AuNaI$_{2}$ (space group #166) / r²SCAN+rVV10 / field gradient Vzz (Na) -0.066 ×10²¹ V/m² / field gradient's asymmetry (Na) 0.00 / quadrupole coupling size (Na) 0.166 MHz / highest NQR line (Na) 0.083 MHz / field gradient Vzz (I) 48.9 ×10²¹ V/m² / field gradient's asymmetry (I) 0.00
SrPd5Si3 (space group Cmcm) / r²SCAN / mean Bader charge (Sr) 1.46 e / mean Bader charge (Pd) -0.62 e / mean Bader charge (Si) 0.54 e
Al$_{6}$Fe$_{6}$Y (space group #71) / r²SCAN / elastic constant (C11) 286 GPa / elastic constant (C12) 31.6 GPa / elastic constant (C13) 67.9 GPa / elastic constant (C22) 286 GPa / elastic constant (C23) 12.0 GPa / elastic constant (C33) 277 GPa
Pu2O5 (space group C2/c) / r²SCAN / electron density of states mass 6.5 m_e / effective density of conduction states at 300 K 4.1e+20 per cm³ / distance to the next conduction band of its spin 0.02 eV / distance to the conduction bottom of the other spin 1.03 eV / hole mass 1.6 m_e / hole density of states mass 1.1 m_e
TaOF$_{3}$ (space group #63) / r²SCAN+rVV10 / hole mass (along c) 0.57 m_e / hole mass (along b) 3.0 m_e / hole mass (along a) 42 m_e
AlY$_{6}$Sb$_{2}$ (space group #189) / r²SCAN+rVV10 / volume 28.2 Å³ per atom
GaBiTeO$_{6}$ (space group #149) / r²SCAN / electron mass (in the ab plane) 0.50 m_e / electron mass (along c) 0.70 m_e
Ga$_{2}$Au$_{2}$Mg$_{2}$Ca (space group #166) / r²SCAN / nearest neighbours (Au–Ga) 2.59 Å / nearest neighbours (Mg–Au) 2.82 Å / nearest neighbours (Ca–Ga) 3.22 Å
SnIn$_{2}$TlBr$_{5}$ (space group #36) / r²SCAN+rVV10 / calculated least direct gap with spin-orbit coupling 2.09 eV
Ca6AlSi2 (space group Immm) / r²SCAN / mean Bader charge (Ca) 1.23 e / mean Bader charge (Al) -2.47 e / mean Bader charge (Si) -2.18 e
BNH$_{2}$F$_{2}$ (space group #36) / r²SCAN+rVV10 / mean Bader charge (B) 2.41 e / mean Bader charge (N) -1.65 e / mean Bader charge (H) 0.47 e / mean Bader charge (F) -0.86 e
Mn$_{2}$P$_{3}$O$_{11}$ (space group #2) / r²SCAN+U / effective density of valence states at 300 K 4.3e+20 per cm³ / distance to the next valence band of its spin 0.01 eV / distance to the valence top of the other spin 0.66 eV